Computed values

rhombohedral CuTaO₃ in #148 was studied in r2SCAN shifted to the HSE06 gap, where its direct absorption onset at α = 1 μm⁻¹ equals 2.99 eV, its calculated onset–gap separation (E_onset − E_gap) equals 0.01 eV, its direct absorption onset at α = 10 μm⁻¹ equals 3.10 eV, its coefficient of direct absorption for 589 nm light equals 0.00 per μm and its limiting efficiency of a 0.5-micrometre-thick solar cell based on the direct absorption spectrum equals 4.7 %.

monoclinic Bi₅Sb₂O₁₂ in #12 was studied in r²SCAN, where its optical dielectric constant (real part, 633 nm) equals 4.3 and its imaginary part of the dielectric function at 633 nm equals 1.8.

Within r2SCAN+rVV10, monoclinic C₆H₁₅CdN₉O₃ in #9 is found to have a m_h* along b of 31 m_e and a hole effective mass at 6° from [101] of 33 m_e.

Within r2SCAN+U+rVV10 shifted to the HSE06 gap, trigonal LiTl₃Mn₂Cl₈ in #164 is found to have a static index of refraction (electronic only) of 1.88, an electronic dielectric constant of 3.52, a refractive index n (λ = 589 nm) of 1.92, an optical birefringence (λ → ∞) of 0.085, a birefringence at a wavelength of 589 nm of 0.094 and a reciprocal dispersive power of 28.

Within r²SCAN, monoclinic Ca₂PdP₂ in #12 is found to have an atomic volume of 20 Å^3/atom.

trigonal MgAl₂Ge₂ in #164 was studied in r²SCAN, where its interband part of Im ε(ω) at a photon energy of 0.5 eV equals 1.2, its interband part of Im ε(ω) at a photon energy of 0.75 eV equals 0.45, its interband part of Im ε(ω) at a photon energy of 1 eV equals 0.33, its interband part of Im ε(ω) at a photon energy of 1.25 eV equals 0.41, its interband part of Im ε(ω) at a photon energy of 1.5 eV equals 1.4 and its interband part of Im ε(ω) at a photon energy of 2 eV equals 7.3.

Ti3InC in Cmcm was studied in r²SCAN, where its main component V_zz of the EFG tensor at In equals 17.6 ×10²¹ V/m², its (V_xx − V_yy)/V_zz at the In site equals 0.45, its magnitude of e²qQ/h at the In site equals 329 MHz, its position of the highest-frequency peak in the indium NQR spectrum equals 53.9 MHz, its main component V_zz of the EFG tensor at C equals 0.56 ×10²¹ V/m² and its (V_xx − V_yy)/V_zz at the C site equals 0.26.

Within r²SCAN, NaCuGaF6 in P-31c is found to have a μ_0M of 0.10 T.